First-principles data

At the r²SCAN level, the (0001) surface of Ti2CdN (space group P63/mmc) shows a surface energy of 1.66 J/m².
According to r²SCAN, the (20-21) surface plane of hexagonal AuMg3 (space group P6_3/mmc) has a surface energy of 1.00 J/m².